We ran PBEsol on Mg<sub>7</sub>In<sub>2</sub> (No. 162) and found that its volume is 22.7 Å³/atom. We ran MACE-MPA-0 (machine-learned potential) on Ti<sub>5</sub>TaCo<sub>4</sub> (No. 123) and found that its volume is 14.1 Å³/atom. We ran PBEsol on TaNi<sub>7</sub>As<sub>2</sub> (No. 139) and found that its volume is 12.6 Å³/atom. When BaTaO<sub>3</sub> (No. 221) is calculated with HSE06, the volume is 13.6 Å³/atom. When Ni<sub>4</sub>SnGeS<sub>8</sub> (No. 216) is calculated with PET-OMat-S (machine-learned potential), the volume is 18.0 Å³/atom. We ran PET-OMat-S (machine-learned potential) on CoNi<sub>4</sub>Cu<sub>5</sub> (No. 12) and found that its volume is 11.2 Å³/atom. When BeZn<sub>3</sub>Te<sub>4</sub> (No. 215) is calculated with SCAN+rVV10, the volume is 26.3 Å³/atom. When AgGaOS (No. 14) is calculated with SevenNet-l3i5+D3(BJ) (machine-learned potential), the volume is 17.9 Å³/atom. We ran r2SCAN on CaNb2Pt2 (Fmmm) and found that its volume is 20.9 Å³/atom. When In3Al2N2P3 (R3m) is calculated with r2SCAN, the volume is 19.3 Å³/atom. When Ta3Nb2C5 (Immm) is calculated with r2SCAN+rVV10, the volume is 11.1 Å³/atom. When CsTl<sub>3</sub>K<sub>4</sub>S<sub>4</sub> (No. 6) is calculated with r2SCAN, the volume is 31.5 Å³/atom.